Calculated properties

Within r2SCAN+rVV10, HNMe2 adsorbed on Si(111), with one CH3 on each top Si atom (coverage 0.87 per nm², intact) is found to have a deformation energy of the surface of 0.01 eV, a deformation energy of the adsorbate of 0.00 eV, an interaction energy of the deformed adsorbate and surface of -0.30 eV and a nonlocal dispersion term of the adsorption energy of -0.17 eV.
Within r2SCAN+rVV10, HCOOH adsorbed on amorphous SiO2 with 4.1 F per nm² (coverage 0.69 per nm², intact) (remark: one small patch, and a learned potential made the glass; the surface is metastable, as it has a lower form) is found to have a deformation energy of the surface of 0.09 eV, a deformation energy of the adsorbate of 0.01 eV, an interaction energy of the deformed adsorbate and surface of -0.61 eV, a nonlocal dispersion term of the adsorption energy of -0.31 eV, a zero-point energy change on adsorption of 0.05 eV and a highest harmonic wavenumber of the adsorbate of 3560 cm-1.
Within r2SCAN+rVV10, Ru(EtCp)2 adsorbed on bare α-Al2O3(0001) (coverage 0.73 per nm², intact) is found to have a deformation energy of the surface of 0.75 eV, a deformation energy of the adsorbate of 0.39 eV, an interaction energy of the deformed adsorbate and surface of -2.89 eV and a nonlocal dispersion term of the adsorption energy of -0.81 eV.